Computed values

Compound & Space group & Case & Theory & Remark & Result \\
\hline
EuSrAsI & R3m & +6.75% shear strain between [1-100] and [0001] & PET-OMat-S (machine-learned potential) & - & strain energy 9.250 meV per atom; shear stress τ 1.298 GPa \\
ZrRuSi & P-62m & -2% biaxial strain in the (0001) plane & PET-OMAD-S (machine-learned potential) & - & strain energy 9.126 meV per atom; average in-plane normal stress (+ tensile, − compressive) -5.325 GPa \\
NbC & F-43m & uniaxial strain ε = +1.5% along [111] & PET-OMat-S (machine-learned potential) & - & strain energy 1.900 meV per atom; axial stress under uniaxial loading (tensile positive) 2.739 GPa \\
Ga6InAlN8 & P-42m & (001)-plane biaxial strain: -1% & GFN1-xTB (tight binding) & - & strain energy 1.146 meV per atom; average in-plane normal stress (+ tensile, − compressive) -1.411 GPa \\
Na2MnGeS4 & I-42m & (110)-plane biaxial strain: -2.4% & MACE-MPA-0 (machine-learned potential) & - & strain energy 5.721 meV per atom; average in-plane normal stress (+ tensile, − compressive) -1.814 GPa \\
Co10NiCu & P3m1 & (0001) plane strained biaxially by +1.6%, remaining dimensions unchanged & MACE-MPA-0 (machine-learned potential) & - & strain energy 7.635 meV per atom; average in-plane normal stress (+ tensile, − compressive) 6.610 GPa \\
Si2GeSn & Pmma & +1.6% uniaxial strain along [100], other dimensions held & SevenNet-0 (machine-learned potential) & - & strain energy 1.570 meV per atom; axial stress under uniaxial loading (tensile positive) 1.269 GPa \\
InGaAsSb & P3m1 & (10-10) plane strained biaxially by +1.6%, remaining dimensions unchanged & DFT (LDA) & doubtful & strain energy 5.105 meV per atom \\
w-InN & - & (0001)-plane biaxial strain: +2% & PBE0 & doubtful: it includes the strain energy of another functional's geometry & strain energy 7.899 meV per atom \\
TaAs & I4_1md & (001) plane strained biaxially by +1%, remaining dimensions unchanged & MACE-MPA-0 (machine-learned potential) & - & strain energy 5.561 meV per atom; average in-plane normal stress (+ tensile, − compressive) 4.991 GPa \\
ZnGeSi2N4 & I-4 & uniaxial strain ε = -3% along [001] & DFT-PBEsol & - & strain energy 2.918 meV per atom; axial stress under uniaxial loading (tensile positive) -2.498 GPa \\
γ-TiCu & P4/nmm & (100)-plane biaxial strain: -0.5% & EAM (force field) & - & strain energy 0.059 meV per atom; average in-plane normal stress (+ tensile, − compressive) -0.166 GPa \\
In2AsSb & P-4m2 & (100)-plane biaxial strain: -2.25% & PET-OMAD-S+D3(BJ) (machine-learned potential) & - & strain energy 8.923 meV per atom; average in-plane normal stress (+ tensile, − compressive) -2.074 GPa \\
Al2GaP2As & P3m1 & uniaxially strained by +2% along [11-20], zero transverse strain & MACE-MPA-0+D3(BJ) (machine-learned potential) & - & strain energy 4.123 meV per atom; axial stress under uniaxial loading (tensile positive) 3.097 GPa \\
MnZnSe2 & C2/m & (001)-plane biaxial strain: +2% & PET-OMat-S (machine-learned potential) & - & strain energy 5.537 meV per atom; average in-plane normal stress (+ tensile, − compressive) 2.149 GPa \\
Hf3Ni2Si3 & Cmcm & (100)-plane biaxial strain: +2.4% & PET-MAD-S 1.6 (machine-learned potential) & - & strain energy 12.05 meV per atom; average in-plane normal stress (+ tensile, − compressive) 5.193 GPa \\